Computed values

r²SCAN predicts that a neutral oxygen-site vacancy (VO) in CsOs<sub>2</sub>O<sub>6</sub> (I4<sub>1</sub>/amd) (36-atom supercell) has a mean outward shift of the defect site's first shell of neighbours of 0.210 Å and a largest shift of a host atom of 0.248 Å.

r²SCAN gives a neutral carbon-site vacancy (VC) in Hf<sub>2</sub>CSn MAX phase (32-atom supercell) a mean outward shift of the defect site's first shell of neighbours of 0.059 Å and a largest shift of a host atom of 0.060 Å.

GGA-PBE gives a neutral silicon-site vacancy (VSi) in ordered Si<sub>0.125</sub>Ge<sub>0.875</sub> (Cm) (32-atom supercell) a mean outward shift of the defect site's first shell of neighbours of -0.099 Å and a largest shift of a host atom of 0.413 Å.

PBE+D3(BJ) gives a neutral Se vacancy in Ga2TeSe (P-6m2) (32-atom cell) a mean outward shift of the defect site's first shell of neighbours of -0.119 Å and a largest shift of a host atom of 0.449 Å.

PBE+D3(BJ) predicts that a neutral sulfur-site vacancy (VS) (site 4 of 4) in ordered W<sub>0.5</sub>Mo<sub>0.5</sub>S<sub>2</sub> (R3m) (24-atom supercell) has a mean outward shift of the defect site's first shell of neighbours of -0.031 Å and a largest shift of a host atom of 0.042 Å.

GGA-PBEsol predicts that a neutral silicon-site vacancy (VSi) in FeSiAs (F-43m) (24-atom supercell) has a mean outward shift of the defect site's first shell of neighbours of 0.049 Å and a largest shift of a host atom of 0.049 Å.

GGA-PBEsol gives a neutral Al-on-As antisite (site 2 of 2) in Al5P2As3 (Imm2) (30-atom cell) a mean outward shift of the defect site's first shell of neighbours of 0.095 Å and a largest shift of a host atom of 0.161 Å.

PBE+D3(BJ) predicts that a neutral bismuth-site vacancy (VBi) (site 2 of 3) in BiSbTe<sub>2</sub> (P3m1) (36-atom supercell) has a mean outward shift of the defect site's first shell of neighbours of -0.034 Å and a largest shift of a host atom of 0.229 Å.